Calculated properties

PBEsol ΔSCF on r2SCAN+rVV10 geometries run on bare, unpassivated (100) TiN, surface Ti atom (bonded to H and 5 N; 0.1 Å above the adsorbate-free surface's top heavy atom) beside reacted HBr (split into Br (on Ti) and H (on Ti)), at a coverage of 0.86/nm² (remark: its lab check passed, but had no case like this; other products may be lower) finished: core-level Ti 2p3/2 binding-energy shift (relative to the substrate's own line) = 0.13 eV
RPBE ΔSCF on r2SCAN+rVV10 geometries run on bare C54-TiSi2(001), surface Ti atom (bonded to 8 Si, and to C and Co of the adsorbate; level with the adsorbate-free surface's top heavy atom) beside reacted CoCp(CO)2 (split into C5H5Co (on Si and Ti), CO (on Ti) and CO (on Si and Ti)), coverage 0.64 per nm² (remark: its lab check passed, but had no case like this; the thin slab distorts; the surface is metastable, as it has a lower form; other products may be lower) finished: core-level Ti 2p3/2 binding-energy shift (relative to the substrate's own line) = 0.27 eV
HSE06 ΔSCF on r2SCAN+rVV10 geometries run on bare anatase TiO2(101), surface Ti atom (bonded to 5 O, and to O of the adsorbate; 0.5 Å below the adsorbate-free surface's top heavy atom) beside the adsorbed product of the step MoO2Cl* → MoO2* + Cl* (earlier: MoO2Cl2 dissociates at its bond to Cl), coverage 0.86 per nm² (remark: its lab check passed, but had no case like this; the product may have lower forms; less sure for a transition metal in a compound) finished: core-level Ti 2p3/2 binding-energy shift (relative to the substrate's own line) = -0.10 eV